First-principles data

Within r²SCAN, ScIn4 (I4/m) is found to have an ε1 at 633 nm of -11 and an imaginary part of the relative permittivity at 633 nm of 30.

Zn12In (I4/mmm) was studied in r²SCAN, where its imaginary part of the dielectric constant due to interband transitions at 3 eV equals 7.1 and its imaginary part of the dielectric constant due to interband transitions at 5 eV equals 1.6.